Calculated properties

According to r2SCAN meta-GGA, ZnCdMg2Te4 (space group P-4m2) (at 1.5 GPa) has a lattice parameter a of 4.468 Å, a lattice constant c of 12.71 Å, a crystallographic density Dx of 4.822 g/cm3, a mean nearest-neighbour (NN) spacing of 2.723 Å, a distance from cadmium to the closest atom in its first coordination shell of 2.798 Å and a distance from cadmium to the furthest atom in its first coordination sphere of 2.798 Å.
At the HSE06 hybrid DFT level, Al3In4P7 (space group R3m) shows a lattice parameter a of 4.041 Å, a lattice constant c of 69.44 Å, a crystallographic density Dx of 3.841 g/cm3 and a mean nearest-neighbour (NN) spacing of 2.438 Å.
According to r2SCAN meta-GGA, AgInTe2 (silver indium ditelluride) (space group I-42m) (-1% (110) biaxial strain) has a lattice parameter a of 6.335 Å, a lattice constant c of 13.73 Å, a crystallographic density Dx of 5.760 g/cm3, a mean nearest-neighbour (NN) spacing of 2.680 Å, a distance from indium to the closest atom in its first coordination shell of 2.849 Å and a distance from indium to the furthest atom in its first coordination sphere of 2.858 Å. Experiment gives unstrained AgInTe2 (chalcopyrite, I-42d) a density of 6.12 g/cm³ (X-ray).
At the r2SCAN meta-GGA level, cubic perovskite MoBaO3 (space group Pm-3m) (ε_[111] = -2%, uniaxial) shows a lattice parameter a of 4.028 Å, a crystallographic density Dx of 7.149 g/cm3, a mean nearest-neighbour (NN) spacing of 2.176 Å, a distance from molybdenum to the closest atom in its first coordination shell of 2.014 Å, a distance from molybdenum to the furthest atom in its first coordination sphere of 2.014 Å and an average transverse strain of 0.599 %. Measurements on unstrained MoBaO3 (perovskite type, Pm-3m) find a = 4.04 Å and a density of 7.079 g/cm³ (X-ray cell volume).
According to GGA-PBEsol, Ca4PAsI2 (space group P2/m) has a lattice parameter a of 7.424 Å, a unit-cell edge length b of 4.286 Å, a lattice constant c of 7.740 Å, a crystallographic density Dx of 3.700 g/cm3, a mean nearest-neighbour (NN) spacing of 2.964 Å and a ∠(a, c) of the conventional cell of 108.6 deg.
At the HSE06 hybrid DFT level, FeNaO6I (space group P312) shows a lattice parameter a of 4.968 Å, a lattice constant c of 5.260 Å, a crystallographic density Dx of 4.457 g/cm3 and a mean nearest-neighbour (NN) spacing of 1.937 Å.
According to r2SCAN+rVV10, CoI3 (space group R-3) (at 3 GPa) has a lattice parameter a of 6.496 Å, a lattice constant c of 18.31 Å, a crystallographic density Dx of 6.548 g/cm3, a mean nearest-neighbour (NN) spacing of 2.562 Å, a distance from iodine to the closest atom in its first coordination shell of 2.562 Å and a distance from iodine to the furthest atom in its first coordination sphere of 2.569 Å.
According to r2SCAN meta-GGA, Cu2PtNiSr4P4 (space group Imm2) (+2% (001) biaxial strain) has a lattice parameter a of 4.115 Å, a unit-cell edge length b of 18.04 Å, a lattice constant c of 6.917 Å, a crystallographic density Dx of 5.532 g/cm3, a mean nearest-neighbour (NN) spacing of 2.588 Å and a distance from phosphorus to the closest atom in its first coordination shell of 2.208 Å.